First-principles data

the aqueous oxidation of the Si-Si bond of Si(SiH3)F2-SiH3 (a cluster model of silicon) by ClO⁻, 3 further explicit waters, etchant at 1 mol/L, multistep oxidation | ωB97M-V/C-PCM//B3LYP-D4 (remark: this method missed its lab check; no saddle was found, so a constrained structure stands in for it) | ΔG of TS1 for Si-O bond formation at 25 °C with respect to the separate reactants 32.2 kJ mol⁻¹
clean Ru(0001), reaction Ru(chd)(CO)3 → C9H7O3Ru* + H* (by C-H scission; Ru(chd)(CO)3 = tricarbonyl(1,3-cyclohexadiene)ruthenium), 1.01 nm² supercell | optB88-vdW//r2SCAN+rVV10 (remark: r2SCAN+rVV10 missed its lab check on barriers; a lower path may exist) | ΔE‡ (from the adsorbed state) 1.15 eV | ETS relative to the separated reactants -2.14 eV
amorphous oxide with a metal composition of In:Ga:Zn = 3:1:2, Zn atom (bonded to 4 O at 1.95 to 2.04 Å), defect-free quenched configuration #1 | LAK on r2SCAN geometries (remark: such values missed their lab check; a learned potential made the glass) | ⁶⁷Zn quadrupolar coupling constant C_Q -15.5 MHz
cubic Sc-Al compound ScAl [Pm3̄m, No. 221], interstitial oxygen diffusion, exposed to H₂O and H₂ at 1 bar each, extrapolated from infinite dilution, ignoring compound formation | r2SCAN + harmonic transition-state theory (remark: not checked against measurements; beyond the dilute limit, so only a formal value) | log10 permeability in atoms/(m·s) at 100 °C 24.9 | log10 permeability in atoms/(m·s) at 400 °C 23.0 | log10 permeability in atoms/(m·s) at 800 °C 22.3
a-InGaZnO₄ model prepared by cooling at 3 K/ps, O atom (bonded to 2 In, 1 Ga and 1 Zn; 3.27 Å from the defect) at interstitial H (charge -1; as a hydroxyl; nearest metals Ga at 2.6 Å, Ga at 2.6 Å, Zn at 3.1 Å, Zn at 3.1 Å and Zn at 3.2 Å) | LAK on r2SCAN geometries (remark: such values missed their lab check; a learned potential made the glass; metals trap two of the electrons, and in HSE06 such forms are almost never as stable as charge +1; includes a lasting rearrangement of the glass) | ¹⁷O QCC (C_Q) 3.63 MHz
amorphous SiO2 with 4.1 OH per nm², reaction [CO2]H* + RuO4 → [CO2]ORuO2(OH)* at a full inhibitor layer of HCOOH (bound by HCOOH + OH* → CHO2* + H2O; 4.1 per nm²), 1.45 nm² cell | rev-vdW-DF2//r2SCAN+rVV10 (remark: not checked against measurements; one patch of a glass that a learned potential made; the slab has a lower form) | reaction energy with the products still adsorbed, referenced to the separated reactants -1.86 eV
(0001) slab of Al₀.₆₇Sc₀.₃₃N in the wurtzite structure between the SrO faces of shorted SrNbO₃(001) electrodes, 8 cation planes thick, ordered alloy with zigzag chains of the rarer cation, cubic perovskite SrNbO3 strained to fit the film, abrupt single-domain model, at the interface that the polarization points away from | r2SCAN+rVV10 (remark: not checked against measurements; an electrode reconstructed) | area-normalised count of contacts from film aluminum to electrode strontium 10.9 per nm² | minimum distance between Al in the film and Sr in the electrode 2.93 angstrom | average length of interfacial contacts between Al atoms of the film and Sr atoms of the electrode 3.27 angstrom | area-normalised count of contacts from film scandium to electrode strontium 9.6 per nm² | minimum distance between Sc in the film and Sr in the electrode 3.13 angstrom | average length of interfacial contacts between Sc atoms of the film and Sr atoms of the electrode 3.74 angstrom
hexagonal lanthanum(III) oxide [P3̄m1, No. 164], carbon on the oxygen site (CO), site 1a, local environment La: 6, O: 6, mean bond length at the site 2.94 Å | G0W0 from r2SCAN + r2SCAN relaxation energies (remark: r2SCAN misplaces the host's 4f levels; the host's gap may be too narrow; not converged with the cell's size; not checked against measurements) | double acceptor level (−1/−2) above Ev 3.73 eV
amorphous In-Ga-O with In:Ga = 1:2, Ga atom (bonded to 5 O; 3.70 Å from the defect) at an O vacancy holding one H (charge +1; as H on metal; the missing O was bonded to 2 In and 1 Ga; nearest metals Ga at 1.9 Å, In at 2.2 Å, In at 2.4 Å, Ga at 3.0 Å and Ga at 3.4 Å) | r2SCAN (remark: such values missed their lab check; a learned potential made the glass) | gallium-71 quadrupolar coupling C_Q 25.7 MHz | asymmetry parameter of the nuclear quadrupole interaction 0.06
SiH₃Cl on Si-terminated C54 TiSi₂(111) with a preadsorbed chlorine density of 10.3 × 10¹⁴ atoms/cm², surface cell area 1.36 nm² | RPBE//rev-vdW-DF2 (remark: the same calculation in rev-vdW-DF2 missed its lab check on clean surfaces; the surface itself rearranges; the layer rearranges into a lower form than its reference; the layer has a lower arrangement that the search missed; may include a further rebuilding of the surface) | chemisorption or physisorption energy (negative if bound) 0.21 eV
bixbyite indium sesquioxide [Ia3̄, No. 206], defect pair of an indium vacancy and hydrogen in an interstitial position (V_{In}–Hᵢ), charge -1, spin 1/2, on the In site with 6 O at a mean 2.19 Å, about C1 symmetry, nucleus: In with 6 O at 2.09 to 2.21 Å, 2.18 Å from the atom with the most spin | HSE06 (remark: this charge is never the stable one; the isotropic part lacks core polarization) | principal ¹¹⁵In hyperfine coupling constant of smallest magnitude -98.4 MHz | A(¹¹⁵In) principal value (second largest in magnitude) -101 MHz | ¹¹⁵In HFC tensor principal value of greatest magnitude -109 MHz
beta-silicon nitride, defect pair of a silicon antisite on the nitrogen site and a nitrogen vacancy (SiN–VN), N sites: CN = 3 to Si, d_avg = 1.74 Å, and CN = 3 to Si, d_avg = 1.74 Å, M = 1 μB (q = -1), 0 μB (q = -2) | HISS (remark: one charge is never the lowest (negative U)) | total mass-weighted distortion ΔQ (-1/-2) 1.88 amu^½ Å | largest atomic displacement between the -1 and -2 charge states 0.19 angstrom